Computed values

WMn in Pm-3m, #221 | r2SCAN meta-GGA | largest atom-resolved magnetic moment: 2.24 Bohr magnetons | μ0M: 0.56 T | absolute spin polarisation at the Fermi level: 63 % | energy change from FM to the most stable non-FM ordering: 38 meV per magnetic atom